Computed values

c-indium sesquioxide, defect pair of oxygen-site carbon and indium-site titanium (CO–TiIn), charge +2, spin 1/2, on the In site with 6 O at a mean 2.19 Å, about C1 symmetry, nucleus: O with 4 In at 2.11 to 2.25 Å, 3.45 Å from the atom with the most spin by hybrid DFT (HSE06) => principal ¹⁷O hyperfine value (smallest in size) -6.30 MHz, principal ¹⁷O hyperfine value (middle in size) -6.34 MHz, principal ¹⁷O hyperfine value (largest in size) -17.6 MHz, core-polarization part of the isotropic ¹⁷O hyperfine coupling 3.04 MHz